DFT results

With ωB97M-V//ωB97X-D3(BJ), we obtain for the gas-phase dissociation Ga(acac)2⁺ → Ga(acac)⁺ + acac (acac: acetylacetonato) (remark: not checked against measurements) a fragmentation energy at 0 K of 5.30 eV.
Calculations on NiAl (Pm-3m) (in shear on (110) along [1-11], other stresses relaxed) with r²SCAN yield a smallest nickel–nickel separation at maximum stress between atoms that were neighbours at zero strain of 2.58 Å, a longest Ni–Ni bond length at peak stress (bonds as defined in the unstrained crystal) of 3.53 Å, a smallest aluminum–aluminum separation at maximum stress between atoms that were neighbours at zero strain of 2.58 Å, a longest Al–Al bond length at peak stress (bonds as defined in the unstrained crystal) of 3.53 Å, a shortest interatomic distance d(Ni–Al) at the highest stress for pairs that were neighbours before straining of 2.48 Å and a max. Ni-Al interatomic distance at max. stress (zero-strain neighbor list) of 2.68 Å.
With LAK on r²SCAN geometries, we obtain for a Ga atom (bonded to 5 O; 3.12 Å from the defect) at interstitial H (charge -1; as H on metal; nearest metals Zn at 1.6 Å, Zn at 1.7 Å, Zn at 3.0 Å, Ga at 3.1 Å and Zn at 3.2 Å) in InGaZnO4 (amorphous) (remark: such values missed their lab check; a learned potential made the glass; usually not the lowest form at this charge) a C_Q (e²qQ/h) of ⁷¹Ga of -14.0 MHz.
With PBEsol with a finer k-mesh on r²SCAN+rVV10 geometries, we obtain for a hexagonal wurtzite Al0.75Y0.25N(0001) slab between the Nb-terminated (111) surfaces of two NbN electrodes shorted together (film thickness 8 cation planes, less abundant cation ordered in zigzag chains, rock-salt-structured NbN strained in-plane to match the film, atomically sharp interfaces, single-domain state) (remark: the same calculation in r2SCAN+rVV10 missed its lab check; the electrode is strained by up to 7.4%; an electrode reconstructed; includes any change in the interface's bonding) an electron barrier change ΔΦn upon polarization switching (away from the electrode minus toward it) of -0.28 eV.
Calculations on wurtzite Al0.75Sc0.25N with silicon substituted on 6.25% of cation sites and a compensating cation-vacancy concentration of 2.08% of cation sites (σ = 0, single SQS configuration, Al32Sc12Si3N48) with r²SCAN+rVV10 yield an ε11^S (static, ⊥ c) of 9.26 and an ε33^S (static) of 12.28.
Calculations on RuO(CH2CHCHCH2)(a) → RuO(a) + CH2CHCHCH2(a) on the ruthenium (0001) surface with optB88-vdW//rev-vdW-DF2 (remark: this method puts whole depositions too far uphill) yield a reaction energy with each species adsorbed separately of 0.17 eV.
With LDA on r²SCAN+rVV10 geometries, we obtain for an unsupported (101) nanosheet comprising 5 cationic layers of t-ZrO2 (P42/nmc) (indices for (a, b, c) = (3.6, 3.6, 5.2) Å, 4 HF(ads) per 45 Å² on each side) (remark: not checked against measurements; sensitive to the arrangement of H) a magnitude of the vacuum-level offset between the two faces of 0.01 eV.
Calculations on gaseous Zn(StBu) (name: (tert-butanethiolato)zinc) with ωB97M-V//ωB97X-D3(BJ) (remark: not checked against measurements) yield an adiabatic electron affinity of 1.69 eV.
With r²SCAN, we obtain for interstitial C at the metastable form of the coincidence interface of Al-terminated θ-CuAl2(001) with N-terminated WC-type TaN(0001) (1 solute per 1.08 nm², 3:15 surface unit cell match, twist angle 15°, TaN strain 0.1% and -3.7%) (remark: not checked against measurements; an idealized interface, with no sites tried inside the TaN; the clean interface may be only metastable; a lower structure may exist; the fracture surfaces are metastable; a lower, rearranged form isn't counted; the conductor would break within itself first) an energy to move a solute from an interstitial site in bulk CuAl2 to the CuAl2 fracture surface (negative if bound) of -0.66 eV.
Calculations on aluminum-doped HfO2, monoclinic P21/c polymorph, 6.25% cation-site substitution, 1.56% of O sites vacant as compensation (film constrained in plane to the (001) net of the polar phase, biaxially strained by -1%, own lowest-energy orientation, alloy modeled by one Hf30Al2O63 SQS) with r²SCAN+rVV10 yield an effective coordination number of aluminum of 5.2, a mean bond length at Al sites of 1.923 Å, an effective coordination number of hafnium of 6.6, a mean bond length at Hf sites of 2.111 Å, an effective coordination number of oxygen of 3.3 and a mean bond length at O sites of 2.099 Å.
With HSE06, we obtain for beryllium replacing silicon in α-quartz silicon dioxide (P3221, #154) (minimum-energy configuration at every charge state) (remark: the spin is unsure; depends on the cell's size; not checked against measurements) a V_rel (q = 0) of 8.7 Å³, a rate of change of formation energy with (001) in-plane biaxial tensile strain at charge 0 of -81 meV/%, a dE_f/dε for uniaxial stress ∥ [100] (ε > 0 in tension, q = 0, min. over orientations) of -66 meV/% and a maximum ∂E_form/∂ε over orientations, uniaxial tension along [100] with lateral relaxation, charge state 0 of 11 meV/%.
With PBEsol, we obtain for layered hexagonal (held flat) Al0.67Sc0.33N with Ca on 4.17% of the cation sites and Si on 4.17% of the cation sites (stress-free, one quasi-random Al28Sc16Si2Ca2N48 cell) (remark: not checked against measurements) a unit-cell edge length a of 3.467 Å and a unit-cell edge c of 4.268 Å.